First-principles data

vertical WSi<sub>2</sub>N<sub>4</sub>/PtSSe heterostructure of monolayers
functional: r2SCAN+rVV10
E<sub>bind</sub>: 17.5 meV Å⁻²
interlayer distance: 3.40 Å
interface dipole barrier: -0.164 eV